Computed values

beta-NiMn, uniaxial strain ∥ [001]: +2% by v2-sregTM => net magnetic moment μ 2.2 μB/atom
Zr3FeSe6 (R-3, #148) by DFT-PBEsol => net magnetic moment μ 0.3 μB/atom